Computed values

| formula | method | remark | log10 of the rate constant for desorption in s⁻¹ at 200 °C | log10 of the rate constant for desorption in s⁻¹ at 300 °C | log10 of the rate constant for desorption in s⁻¹ at 400 °C |
|---|---|---|---|---|---|
| H2 adsorbed on Al/Co-terminated CoAl(110) | detailed balance with unit sticking on optB88-vdW//rev-vdW-DF2 | the same calculation in rev-vdW-DF2 missed its lab check on binding energies; some starts fell apart, so it may be short-lived | 11.5 | 11.4 | 11.3 |